bare Ru(0001), reaction CoCp2 → Co(C5H5)* + C5H5* (CoCp2 = bis(cyclopentadienyl)cobalt), 1.01 nm² cell, gas at 10 Pa / transition-state theory on optB88-vdW//r²SCAN+rVV10 (remark: r2SCAN+rVV10 missed its lab check on sticking probabilities; a higher saddle may lie on the way; an unconfirmed saddle; with estimated vibrations) / log k (base 10, k in s⁻¹) for the surface reaction from the adsorbed state at 250 °C 6.4
Cu₂O(100) slab with 5.6 bridge-bonded OH per nm² (native Cu oxide model), reaction C4H12NSi* + H2O → C4H13NOSi + H* at a full inhibitor layer of bis(dimethylamino)dimethylsilane (bound by SiMe2(NMe2)2 + H* → SiC4H12N* + C2H7N; 1.4 per nm²), 1.43 nm² surface unit cell, gas-phase pressure of 10 Pa / transition-state theory on rev-vdW-DF2//r²SCAN+rVV10 (remark: r2SCAN+rVV10 missed its lab check on layers' densities and losses; with estimated vibrations) / log k (base 10, k in s⁻¹) for the surface reaction from the adsorbed state at 250 °C -3.7
a-SiO₂ slab with 4.1 surface OH per nm², reaction O-H* + Ru(PhEt)(Et-chd) → O-Ru(PhEt)(Et-chd·H)* (Ru(PhEt)(Et-chd) = (1-ethyl-1,4-cyclohexadiene)(ethylbenzene)ruthenium) at a full inhibitor layer of butylphosphonic acid (bound by BuPO3H2 + OH* → PC4H10O3* + H2O; 3.4 per nm²), 1.45 nm² surface unit cell, gas-phase pressure of 10 Pa / transition-state theory on HSE06-D3(BJ)//r²SCAN+rVV10 (remark: not checked against measurements; a structure isn't fully relaxed; from a constrained structure, not a true saddle; one patch of a glass that a learned potential made; the slab has a lower form; with estimated vibrations) / log k (base 10, k in s⁻¹) for the surface reaction from the adsorbed state at 250 °C -51.8
amorphous TiO2 with 4.1 OH per nm², reaction MoCl5 → MoCl4* + Cl* at a full inhibitor layer of trimethoxy(propyl)silane (bound by Si(nPr)(OMe)3 + H* → SiC5H13O2* + CH4O; 2.0 per nm²), 1.46 nm² cell, gas at 10 Pa / transition-state theory on HSE06-D3(BJ)//r²SCAN+rVV10 (remark: not checked against measurements; from a constrained structure, not a true saddle; one patch of a glass that a learned potential made; the true top may be higher; with estimated vibrations) / log k (base 10, k in s⁻¹) for the surface reaction from the adsorbed state at 400 °C 13.1 / log10(k_rev/s⁻¹) at 400 °C 6.3 / log10 of the one-way (forward) rate per site in s⁻¹ at 400 °C, with no reverse reaction 4.1
clean copper (111) surface, reaction [C4H10O3P]* + Ru(dmbd)(CO)3 → [C4H10O3P]Ru(dmbd)(CO)2* + CO (Ru(dmbd)(CO)3 = tricarbonyl(2,3-dimethylbutadiene)ruthenium) at a full inhibitor layer of butylphosphonic acid (bound by BuPO3H2 → PC4H10O3* + ½ H2; 5.4 per nm²), 1.48 nm² surface unit cell, gas-phase pressure of 10 Pa / transition-state theory on optB88-vdW//r²SCAN+rVV10 (remark: not checked against measurements; from a constrained structure, not a true saddle; with estimated vibrations) / log k (base 10, k in s⁻¹) for the surface reaction from the adsorbed state at 250 °C -43.4
amorphous Al2O3 with 7.2 OH per nm², reaction O-H* + Mo(MeCp)(CO)2(NO) → O-Mo(CO)2(NO)* + MeCpH (Mo(MeCp)(CO)2(NO) = dicarbonyl(methylcyclopentadienyl)(nitrosyl)molybdenum) at a full inhibitor layer of bis(dimethylamino)dimethylsilane (bound by SiMe2(NMe2)2 + H* → SiC4H12N* + C2H7N; 1.8 per nm²), less one molecule per cell,, 1.11 nm² cell, gas at 10 Pa / transition-state theory on HSE06-D3(BJ)//r²SCAN+rVV10 (remark: not checked against measurements; one patch of a glass that a learned potential made; the slab has a lower form; with estimated vibrations) / log k (base 10, k in s⁻¹) for the surface reaction from the adsorbed state at 250 °C -1.9
hydroxylated m-ZrO₂(1̄11) with 4.5 bridging OH/nm², reaction O-H* + MoOF4 → O-MoF4(OH)*, 1.33 nm² surface unit cell, gas-phase pressure of 10 Pa / transition-state theory on HSE06-D3(BJ)//r²SCAN+rVV10 (remark: r2SCAN+rVV10 missed its lab check on sticking probabilities; includes a rearrangement of the surface; other bonds change too; with estimated vibrations) / log k (base 10, k in s⁻¹) for the surface reaction from the adsorbed state at 250 °C -3.0
amorphous Si₃N₄ film surface with NH₂ and NH site densities of 4.3 and 4.3 nm⁻², respectively, reaction N-H* + MoO2Cl2 → N-MoO2Cl* + HCl at a full inhibitor layer of HCOOH (bound by HCOOH + NH2* → CHO2* + NH3; 4.3 per nm²), 1.16 nm² surface unit cell, gas-phase pressure of 10 Pa / transition-state theory on rev-vdW-DF2//r²SCAN+rVV10 (remark: not checked against measurements; an unconfirmed saddle; its edge-sharing tetrahedra may be unusually reactive; one patch of a glass that a learned potential made; the slab has a lower form; with estimated vibrations) / log k (base 10, k in s⁻¹) for the surface reaction from the adsorbed state at 400 °C 5.0
clean molybdenum (110) surface, reaction [C4H9S]* + Hf(NMe2)4 → NMe2* + [C4H9S]Hf(NMe2)3 (Hf(NMe2)4 = tetrakis(dimethylamido)hafnium) at a full inhibitor layer of butanethiol (bound by BuSH → C4H9S* + ½ H2; 5.9 per nm²), 1.54 nm² surface unit cell, gas-phase pressure of 10 Pa / transition-state theory on optB88-vdW//r²SCAN+rVV10 (remark: not checked against measurements; an inhibitor lifts off the surface, over an unknown barrier; from a constrained structure, not a true saddle; with estimated vibrations) / log k (base 10, k in s⁻¹) for the surface reaction from the adsorbed state at 250 °C -54.0
bare W(110), reaction [C4H10O3P]H* + MoOCl4 → [C4H10O3P]MoOCl3* + HCl at a full inhibitor layer of butylphosphonic acid (bound by BuPO3H2 → PC4H10O3* + ½ H2; 5.4 per nm²), 1.48 nm² cell, gas at 10 Pa / transition-state theory on optB88-vdW//r²SCAN+rVV10 (remark: not checked against measurements; each molecule is taken to wait as the bound ion; from a constrained structure, not a true saddle; its electronic state is in doubt; the adsorbed precursor is ionized, so this holds only at about one per cell; with estimated vibrations) / log k (base 10, k in s⁻¹) for the surface reaction from the adsorbed state at 400 °C -13.2
amorphous MoO₃, OH coverage 4.1 nm⁻² (native MoOx model), reaction Ru(tmm)(CO)3 → Ru(tmm)(CO)2* + CO (Ru(tmm)(CO)3 = tricarbonyl(trimethylenemethane)ruthenium), 1.46 nm² surface unit cell, gas-phase pressure of 10 Pa / transition-state theory on optB88-vdW//r²SCAN+rVV10 (remark: r2SCAN+rVV10 missed its lab check on sticking probabilities; a lower path may exist; its electronic state is in doubt; may be too low, as electrons probably enter the slab's coarsely sampled conduction band; one patch of a glass that a learned potential made; with estimated vibrations) / log k (base 10, k in s⁻¹) for the surface reaction from the adsorbed state at 250 °C -4.0
a-HfO₂ slab with 6.7 surface OH per nm², reaction O-H* + Hf(MeCp)2Me(OMe) → O-Hf(MeCp)2(OMe)* + CH4 (Hf(MeCp)2Me(OMe) = methoxo(methyl)bis(methylcyclopentadienyl)hafnium) at a full inhibitor layer of trimethoxy(propyl)silane (bound by Si(nPr)(OMe)3 + H* → SiC5H13O2* + CH4O; 2.5 per nm²), less one molecule per cell,, 1.19 nm² surface unit cell, gas-phase pressure of 10 Pa / transition-state theory on rev-vdW-DF2//r²SCAN+rVV10 (remark: not checked against measurements; a spectator ligand has slipped on or left its metal; one patch of a glass that a learned potential made; with estimated vibrations) / log k (base 10, k in s⁻¹) for the surface reaction from the adsorbed state at 250 °C -8.6
NH₂/NH₃-terminated AlN(0001), with NH₂ on 3/4 and NH₃ on 1/4 of the topmost Al atoms, reaction N-H* + Ru(dmbd)(CO)3 → N-Ru(CO)3(dmbd·H)* (Ru(dmbd)(CO)3 = tricarbonyl(2,3-dimethylbutadiene)ruthenium), 1.00 nm² surface unit cell, gas-phase pressure of 10 Pa / transition-state theory on HSE06-D3(BJ)//r²SCAN+rVV10 (remark: r2SCAN+rVV10 missed its lab check on sticking probabilities; the polar slab has an unscreened field; with estimated vibrations) / log k (base 10, k in s⁻¹) for the surface reaction from the adsorbed state at 250 °C -11.5
bare Co(0001), reaction [C2H5O]* + Ru(EtCp)2 → EtCp* + [C2H5O]Ru(EtCp) (Ru(EtCp)2 = bis(ethylcyclopentadienyl)ruthenium) at a full inhibitor layer of ethanol (bound by EtOH → C2H5O* + ½ H2; 5.4 per nm²), less one molecule per cell,, 1.47 nm² cell, gas at 10 Pa / transition-state theory on optB88-vdW//r²SCAN+rVV10 (remark: not checked against measurements; a lower path may exist; from a constrained structure, not a true saddle; the reference layer relaxed to a lower form; with estimated vibrations) / log k (base 10, k in s⁻¹) for the surface reaction from the adsorbed state at 250 °C -23.1
Co native oxide surface model: wurtzite CoO(0001), 5.7 OH/nm², all bridging, reaction Hf(NEtMe)4 → Hf(NEtMe)3* + NEtMe* (with further changes of bonds; Hf(NEtMe)4 = tetrakis(ethylmethylamido)hafnium), 1.40 nm² surface unit cell, gas-phase pressure of 10 Pa / transition-state theory on HSE06-D3(BJ)//r²SCAN+rVV10 (remark: r2SCAN+rVV10 missed its lab check on sticking probabilities; a higher saddle may lie on the way; includes a rearrangement of the surface; with estimated vibrations) / log k (base 10, k in s⁻¹) for the surface reaction from the adsorbed state at 250 °C 5.5
clean TiN(100), reaction [C6H6N]* + Mo(C6H6)2 → [C6H6N]Mo(C6H6)* + C6H6 at a full inhibitor layer of aniline (bound by aniline → C6H6N* + ½ H2; 4.5 per nm²), 1.78 nm² surface unit cell, gas-phase pressure of 10 Pa / transition-state theory on rev-vdW-DF2//r²SCAN+rVV10 (remark: not checked against measurements; a structure isn't fully relaxed; from a constrained structure, not a true saddle; with estimated vibrations) / log k (base 10, k in s⁻¹) for the surface reaction from the adsorbed state at 250 °C -43.3
bare Pt(111), reaction Ru(tmm)(CO)3 → Ru(tmm)(CO)2* + CO* (Ru(tmm)(CO)3 = tricarbonyl(trimethylenemethane)ruthenium) at a full inhibitor layer of butanethiol (bound by BuSH → C4H9S* + ½ H2; 5.4 per nm²), less one molecule per cell,, 1.67 nm² cell, gas at 10 Pa / transition-state theory on rev-vdW-DF2//r²SCAN+rVV10 (remark: not checked against measurements; a higher saddle may lie on the way; from a constrained structure, not a true saddle; with estimated vibrations) / log k (base 10, k in s⁻¹) for the surface reaction from the adsorbed state at 250 °C 4.2
OH-terminated a-WO₃ (4.1 OH/nm²) as a model for tungsten native oxide, reaction Hf(NMe2)4 → HfC8H24N4(H2)* (in which the surface's O-H bond parts, with what it took from the surface in brackets; Hf(NMe2)4 = tetrakis(dimethylamido)hafnium) at a full inhibitor layer of (dimethylamino)trimethylsilane (bound by SiMe3(NMe2) + H* → SiC3H9* + C2H7N; 2.7 per nm²), 1.46 nm² surface unit cell, gas-phase pressure of 10 Pa / transition-state theory on optB88-vdW//r²SCAN+rVV10 (remark: not checked against measurements; a higher saddle may lie on the way; from a constrained structure, not a true saddle; one patch of a glass that a learned potential made; with estimated vibrations) / log k (base 10, k in s⁻¹) for the surface reaction from the adsorbed state at 250 °C -21.3